## InGaZnO4 in a low-density amorphous state at 4.75 g/cm³, O atom (neighbours Ga at 1.79 Å (which has 4 O), In at 2.09 Å (5 O), In at 2.21 Å (4 O); 2.82 Å from the defect) at an O vacancy (charge 0; the missing O was bonded to 1 In, 1 Ga and 1 Zn; nearest metals In at 1.5 Å, Zn at 1.7 Å, Ga at 2.7 Å, Zn at 2.9 Å and Zn at 3.5 Å)
r2SCAN results
remark: not checked against measurements; a learned potential made the glass; includes a lasting rearrangement of the glass; with the core hole its sign may differ
initial-state O 1s binding-energy shift (relative to its element's mean in the defect-free film): -0.62 eV
initial-state O 1s binding-energy shift (relative to the same atom without the defect): -0.62 eV

## an isolated pair of neutral Ga and Hg atoms, lowest electronic state found, spin-unrestricted
scalar-relativistic r2SCAN results
expectation value of S² (2.4 Å apart): 0.76
expectation value of S² (2.6 Å apart): 0.76

## freestanding rutile-type SnO2 (P42/mnm) nanosheet with (110) faces and a thickness of 4 cation layers, biaxial strain ε = -2%, bare surfaces
r2SCAN+rVV10 results
remark: not checked against measurements; the k-mesh can miss a band edge
electron affinity (from the bulk band edge, mean of both faces): 6.47 eV

## BHF2* → BF2* + H* on Mo(110)
harmonic transition-state theory on RPBE//rev-vdW-DF2 results
log10 of the forward rate constant in s⁻¹ (200 °C): 13.0
log10 of the forward rate constant in s⁻¹ (300 °C): 13.1
log10 of the forward rate constant in s⁻¹ (400 °C): 13.1
log10 of the backward rate constant in s⁻¹ (300 °C, per site at unit coverages): 10.9
log10 of the reaction probability per collision from the gas (300 °C): -0.1

## amorphous In-Ga-Zn oxide (In:Ga:Zn = 2:1:3), O atom (neighbours Zn at 1.96 Å (which has 4 O), In at 2.06 Å (5 O), In at 2.20 Å (6 O), In at 2.23 Å (4 O); 2.74 Å from the defect) at an O vacancy (charge +1; the missing O was bonded to 2 In and 2 Zn; nearest metals Zn at 2.0 Å, In at 2.0 Å, In at 2.4 Å, Zn at 2.8 Å and In at 3.4 Å)
r2SCAN results
remark: a learned potential made the glass; it may ionize in a larger cell; this form is never the stable one in HSE06
net s spin on the atom (in its PAW sphere): 0.006 electrons
net p spin on the atom (in its PAW sphere): 0.049 electrons

## transition state for diffusion of N into the Al-terminated θ-CuAl2(001) surface, the most weakly bound atom of an adsorbed layer of 9.6 N atoms/nm² (7 per cell), with the others left on the surface, between its most stable site up to 2.15 Å deep and that 2.15 to 4.3 Å deep
rev-vdW-DF2 results
remark: the layer reconstructs the surface, and other reconstructions may be lower; a whole plane shifted sideways, so it may depend on the slab's size; the saddle leads to a state with another adatom moved
height of N above the clean surface's top atoms: -0.78 Å
distance from N to the nearest Al: 1.83 Å
distance from N to the nearest Cu: 2.25 Å
distance from N to the nearest other N of the layer: 2.71 Å
Bader charge of N: -2.11 e

## amorphous InGaO_x (In/Ga = 1/5), Ga atom (bonded to 4 O; 3.93 Å from the defect) at interstitial H (charge -1; as a hydroxyl; nearest metals Ga at 2.6 Å, Ga at 2.6 Å, Ga at 2.7 Å, Ga at 2.8 Å and Ga at 2.8 Å)
r2SCAN results
remark: not checked against measurements; a learned potential made the glass; metals trap two of the electrons, and in HSE06 such forms are almost never as stable as charge +1; includes a lasting rearrangement of the glass; without the cell's charged background, about 0.2 eV higher per unit of positive charge; with the core hole its sign may differ
initial-state Ga 1s binding-energy shift (relative to its element's mean in the defect-free film): -0.13 eV
initial-state Ga 1s binding-energy shift (relative to the same atom without the defect): 0.02 eV

## amorphous In-Ga-Zn-O (In:Ga:Zn = 2:1:1), In atom (neighbours O at 2.07, 2.09, 2.20, 2.23, 2.26 and 2.30 Å; nearest metal In at 3.17 Å; 2.73 Å from the defect) at interstitial H (charge 0; as H on metal; nearest metals Zn at 1.7 Å, In at 2.5 Å, Ga at 2.6 Å, In at 2.7 Å and In at 2.7 Å)
HSE06 on r2SCAN geometries results
remark: a learned potential made the glass; this method's Ga and In couplings were 30 to 70% too small in two measured radicals; the isotropic part lacks core polarization; this form is never the stable one in HSE06
isotropic ¹¹⁵In hyperfine coupling: -45.1 MHz
principal ¹¹⁵In hyperfine value (smallest in size): -43.8 MHz
principal ¹¹⁵In hyperfine value (middle in size): -45.4 MHz
principal ¹¹⁵In hyperfine value (largest in size): -46.0 MHz